Computed values

gaseous TiMe2⁻, doublet, anion of: dimethyltitanium | ωB97M-V//ωB97X-D3(BJ) (remark: spin-contaminated) | electronic energy of the S = 3/2 state relative to the S = 1/2 state 0.26 eV
gaseous Ta(NEt2)2, name: bis(diethylamido)tantalum | PBE0-D3(BJ)//ωB97X-D3(BJ) | electronic energy of the S = 3/2 state relative to the S = 1/2 state 0.07 eV
gaseous WF4⁻, doublet, anion of: tungsten tetrafluoride | B2GP-PLYP-D3(BJ)//ωB97X-D3(BJ) | electronic energy of the S = 3/2 state relative to the S = 1/2 state 0.19 eV
gaseous WO2⁻, doublet, anion of: tungsten dioxide | B2GP-PLYP-D3(BJ)//ωB97X-D3(BJ) (remark: spin-contaminated) | electronic energy of the S = 3/2 state relative to the S = 1/2 state 0.17 eV
gaseous W(CO)2(N2)⁻, doublet, anion of: dicarbonyl(dinitrogen)tungsten | PBE0-D3(BJ)//ωB97X-D3(BJ) | electronic energy of the S = 3/2 state relative to the S = 1/2 state 0.50 eV
gaseous IrCl2(OH)⁺, doublet, cation of: dichloro(hydroxo)iridium | PBE0-D3(BJ)//ωB97X-D3(BJ) | electronic energy of the S = 3/2 state relative to the S = 1/2 state 0.37 eV
gaseous RuOBr2⁺, doublet, cation of: dibromooxoruthenium | PBE0-D3(BJ)//ωB97X-D3(BJ) | electronic energy of the S = 3/2 state relative to the S = 1/2 state 0.18 eV
gaseous ZrEt, name: ethylzirconium | ωB97M-V//ωB97X-D3(BJ) (remark: a ground state's spin is unsure) | electronic energy of the S = 3/2 state relative to the S = 1/2 state 0.16 eV
gaseous OsOF2⁻, doublet, anion of: difluorooxoosmium | PBE0-D3(BJ)//ωB97X-D3(BJ) | electronic energy of the S = 3/2 state relative to the S = 1/2 state 0.29 eV
gaseous WF3(NH2)⁻, doublet, anion of: amidotrifluorotungsten | r2SCAN-D4//ωB97X-D3(BJ) | electronic energy of the S = 3/2 state relative to the S = 1/2 state 0.15 eV
gaseous WF3(OH)⁻, doublet, anion of: trifluoro(hydroxo)tungsten | B2GP-PLYP-D3(BJ)//ωB97X-D3(BJ) | electronic energy of the S = 3/2 state relative to the S = 1/2 state 0.28 eV
gaseous HfCp(NMe2)⁻, doublet, anion of: (cyclopentadienyl)(dimethylamido)hafnium | r2SCAN-D4//ωB97X-D3(BJ) | electronic energy of the S = 3/2 state relative to the S = 1/2 state 0.20 eV
gaseous Mo(PhEt)(CO)⁻, doublet, anion of: carbonyl(ethylbenzene)molybdenum | PBE0-D3(BJ)//ωB97X-D3(BJ) | electronic energy of the S = 3/2 state relative to the S = 1/2 state 0.26 eV
gaseous Mo(CO)(NO), name: carbonyl(nitrosyl)molybdenum | r2SCAN-D4//ωB97X-D3(BJ) (remark: the quartet is spin-contaminated, so the true gap may differ much; a ground state's spin is unsure) | electronic energy of the S = 3/2 state relative to the S = 1/2 state 0.16 eV
gaseous Fe(CO)3(PH3)⁺, doublet, cation of: tricarbonyl(phosphine)iron | r2SCAN-D4//ωB97X-D3(BJ) (remark: a ground state's spin is unsure) | electronic energy of the S = 3/2 state relative to the S = 1/2 state 0.46 eV
gaseous Ru(PH3)⁻, doublet, anion of: (phosphine)ruthenium | ωB97M-V//ωB97X-D3(BJ) (remark: a ground state's spin is unsure; spin-contaminated) | electronic energy of the S = 3/2 state relative to the S = 1/2 state 0.11 eV